Simulation summary

half-Heusler IrTiSb (F-43m, no. 216) | DFT (r2SCAN) | E_form -0.94 eV atom⁻¹
Cs3FeSe3 (P-1) | r2SCAN+rVV10 | crystallographic density D_x 4.44 g/cm³ | cohesive energy per atom 3.36 eV atom⁻¹